{"compound": "Ga3ZnCa", "space_group": "I4mm, No. 107", "method": "r2SCAN", "elastic stiffness C11 [GPa]": 109, "elastic stiffness C12 [GPa]": 38.0, "elastic stiffness C13 [GPa]": 33.7, "elastic stiffness C33 [GPa]": 151, "elastic stiffness C44 [GPa]": 41.4, "elastic stiffness C66 [GPa]": 38.3}
{"compound": "9R perovskite BaSiO3", "method": "r2SCAN", "density of states effective mass for electrons [m_0]": 0.45, "effective density of states in the conduction band at 300 K [cm^-3]": 7.5e+18, "E_CB2 − E_CB1 [eV]": 1.49, "valence-band hole effective mass [m_0]": 2.3, "m_h* (DOS) [m_0]": 2.1, "N_V (300 K) [cm^-3]": 7.5e+19}
{"compound": "Sr2CuSe3O9", "space_group": "P-1, No. 2", "method": "r2SCAN", "density of states effective mass for electrons [m_0]": 21, "effective density of states in the conduction band at 300 K [cm^-3]": 2.5e+21, "spacing of the two lowest conduction bands in the spin channel of the CBM [eV]": 0.00, "valence-band hole effective mass [m_0]": 32, "m_h* (DOS) [m_0]": 9.8, "N_V (300 K) [cm^-3]": 7.7e+20}
{"compound": "Ga2PdSrGe", "space_group": "Cmcm, No. 63", "method": "r2SCAN", "orbital-resolved DOS at E_F for Sr 4d (eV⁻¹ per Sr atom)": 0.23, "orbital-resolved DOS at E_F for Pd 4d (eV⁻¹ per Pd atom)": 0.20, "orbital-resolved DOS at E_F for Ga 4s (eV⁻¹ per Ga atom)": 0.072, "orbital-resolved DOS at E_F for Ga 4p (eV⁻¹ per Ga atom)": 0.24, "orbital-resolved DOS at E_F for Ge 4s (eV⁻¹ per Ge atom)": 0.038, "orbital-resolved DOS at E_F for Ge 4p (eV⁻¹ per Ge atom)": 0.26}
{"compound": "AuPt2Mo", "space_group": "P4/mmm, No. 123", "method": "r2SCAN", "interband contribution to ε_2 at 0.5 eV": 86, "interband contribution to ε_2 at 0.75 eV": 59, "interband contribution to ε_2 at 1 eV": 49, "interband contribution to ε_2 at 1.25 eV": 34, "interband contribution to ε_2 at 1.5 eV": 30, "interband contribution to ε_2 at 2 eV": 27}
{"compound": "UCsPo2", "space_group": "P6_3/mmc, No. 194", "method": "r²SCAN+rVV10", "mean atomic volume [Å³ per atom]": 44.0}
{"compound": "CuPt3Pd12", "space_group": "P4/mmm, No. 123", "method": "r2SCAN", "mean atomic volume [Å³ per atom]": 14.8}
{"compound": "ZnNi3B2", "space_group": "C2/m, No. 12", "method": "r2SCAN", "resistivity × MFP, worst axis [×10⁻¹⁶ Ω m²]": 20.2}
{"compound": "MnWNbTa", "space_group": "P4mm, No. 99", "method": "r2SCAN", "shear elastic modulus [GPa]": 87.4, "modulus of elasticity [GPa]": 234, "Poisson's ratio": 0.34, "density ρ [g/cm3]": 13.6, "bulk modulus (K) [GPa]": 243, "universal elastic anisotropy index": 0.33}
{"compound": "YSbTe", "space_group": "P4/nmm", "system": "121Sb Mössbauer spectrum", "method": "r²SCAN+rVV10", "δ(Sb) relative to InSb [mm/s]": -1.07, "Mössbauer quadrupole coupling of antimony [mm/s]": 18.64, "electric field gradient (EFG) V_zz at antimony nuclei [×10²¹ V/m²]": -42.5, "η of the EFG at Sb": 0.00}
{"compound": "MoTaCe2N6", "space_group": "P2_1/c, No. 14", "method": "r2SCAN", "mean atomic volume [Å³ per atom]": 12.4}
{"compound": "CaZnAl", "space_group": "R-3m", "method": "r2SCAN", "Zn 3d electron count per atom (filled states)": 10, "mean energy of the filled zinc 3d states measured from the Fermi level [eV]": -7.40, "Al 3p electron count per atom (filled states)": 2.9, "mean energy of the filled aluminum 3p states measured from the Fermi level [eV]": -2.67}
{"compound": "Zn2Pt2Ni5", "space_group": "P-1, No. 2", "method": "r2SCAN", "spontaneous magnetization [T]": 0.33, "DOS spin polarization at E_F [%]": -55}
{"compound": "Ga6HfMg", "space_group": "P4/mmm, No. 123", "method": "r2SCAN", "electric field gradient (EFG) V_zz at magnesium nuclei [×10²¹ V/m²]": -0.56, "η of the EFG at Mg": 0.00, "size of the Mg NMR quadrupolar coupling C_Q [MHz]": 2.69, "highest nuclear quadrupole resonance frequency of magnesium [MHz]": 0.808, "electric field gradient (EFG) V_zz at hafnium nuclei [×10²¹ V/m²]": 1.57, "η of the EFG at Hf": 0.00}
{"compound": "PtPbCl6", "space_group": "R-3m, No. 166", "method": "r²SCAN+rVV10 shifted to the HSE06 gap", "index of refraction at 589 nm for light polarized perpendicular to the c-axis": 2.28, "refractive index along the c axis at 589 nm": 2.52}
{"compound": "Cu2V2O7", "space_group": "C2/c", "method": "r2SCAN", "B/G": 1.78, "longitudinal sound velocity [km s⁻¹]": 4.61, "speed of sound (transverse waves) [km s⁻¹]": 2.61, "Debye sound velocity v_D [km s⁻¹]": 2.91, "Debye temperature θ_D [K]": 377, "κ_ph,min [W/(m K)]": 1.0}
{"compound": "AuCu4Mn", "space_group": "F-43m, No. 216", "method": "r2SCAN", "orbital-resolved DOS at E_F for Mn 3d (eV⁻¹ per Mn atom)": 0.36, "orbital-resolved DOS at E_F for Cu 3d (eV⁻¹ per Cu atom)": 0.11, "orbital-resolved DOS at E_F for Au 5d (eV⁻¹ per Au atom)": 0.075}
{"compound": "CaPt2AuO6", "space_group": "Cmmm", "method": "r2SCAN", "electric field gradient (EFG) V_zz at calcium nuclei [×10²¹ V/m²]": -4.40, "η of the EFG at Ca": 0.70, "size of the Ca NMR quadrupolar coupling C_Q [MHz]": 4.34, "highest nuclear quadrupole resonance frequency of calcium [MHz]": 0.883}
{"compound": "MgNi2In4", "space_group": "R-3m", "method": "r2SCAN", "mean atomic volume [Å³ per atom]": 20.7}
{"compound": "FeMo8", "space_group": "I4/mmm, No. 139", "method": "r2SCAN", "orbital-resolved DOS at E_F for Mo 4d (eV⁻¹ per Mo atom)": 0.45, "orbital-resolved DOS at E_F for Fe 3d (eV⁻¹ per Fe atom)": 0.30}
{"compound": "BaAg2ZnF8", "space_group": "P-1", "method": "HSE06", "theoretical band gap E_g [eV]": 2.84}
{"compound": "FeCaTl2Cl6", "space_group": "P2_1/c, No. 14", "method": "r²SCAN+U+rVV10", "size of the spin moment per iron atom with spin-orbit interaction included [μ_B]": 3.61}
{"compound": "PuAg2K2Se4", "space_group": "C2/m, No. 12", "method": "r²SCAN+rVV10", "energy above the ground-state hull [meV atom⁻¹]": 0.0, "energy of cohesion [eV per atom]": 3.68, "density ρ [g/cm3]": 5.99, "spin-orbit-corrected formation energy per atom [eV per atom]": -1.164}
{"compound": "SnAlPd4Y2", "space_group": "P-3m1, No. 164", "method": "r2SCAN", "density of states at the Fermi level with spin-orbit coupling [per eV per atom]": 0.57}
{"compound": "Cd2EuP2", "space_group": "P-3m1, No. 164", "method": "r2SCAN", "colour parameter L*": 66, "CIELAB red-green coordinate a*": 0.00, "CIE 1976 b* coordinate": -8, "CIELAB chroma": 8}
{"compound": "PaNaCsBr6", "space_group": "P-31c, No. 163", "method": "r²SCAN+rVV10", "VBM offset between the two spin channels [eV]": 2.48, "CBM offset between the two spin channels [eV]": 0.42}
{"compound": "AgZr2", "space_group": "P4/nmm, No. 129", "method": "r2SCAN", "reflectance trough wavelength [nm]": 600, "dip reflectance [%]": 51}
{"compound": "(NH4)2PO3F·H2O", "space_group": "P2_1/c, No. 14", "method": "r²SCAN+rVV10", "electron effective mass along the b axis [m_0]": 0.54, "electron effective mass along [100] [m_0]": 0.55, "electron effective mass perpendicular to the ab plane [m_0]": 0.55}
{"compound": "Y3Zn2In9", "space_group": "Immm", "method": "r2SCAN", "mean atomic volume [Å³ per atom]": 23.9}
{"compound": "PuPbAgO5", "space_group": "C2/c, No. 15", "method": "r2SCAN", "energy separation to the next valence band of the same spin [eV]": 0.24}
{"compound": "U2PtSi2", "space_group": "C2/m", "method": "r2SCAN", "average QTAIM charge of U [e]": 1.09, "average QTAIM charge of Pt [e]": -1.85, "average QTAIM charge of Si [e]": -0.16}
{"compound": "C13H11ClO3S", "space_group": "P-1, No. 2", "method": "r²SCAN+rVV10", "CBM effective mass [m_0]": 10.00}